First-principles data

amorphous MgSiO3 network, one N2 molecule, min.-energy site, 1 cell, d(center–nearest atom) = 2.3 Å in pristine glass, min. contact d(N···Mg) = 2.39 Å
functional: r²SCAN+rVV10
remark: not checked against measurements; a learned potential made the glass; bonds of the glass change
gas insertion energy E_ins (w.r.t. the free gas, negative for binding): 0.27 eV
change in zero-point energy on dissolution: 0.06 eV

Cr at the coincidence interface of Cu(111) with Ti-terminated TiN(111), one solute atom per 0.66 nm², matched at 4:3 surface cells, rotated by 30°, TiN strained by -2.4% and -2.4%
functional: RPBE
remark: the same calculation in r2SCAN missed its lab check; an idealized interface, with no sites tried inside the TiN; the conductor would break within itself first
Rice-Wang ΔW_sep per solute, solute retained on the cleaved Cu surface (< 0 embrittling): 0.19 eV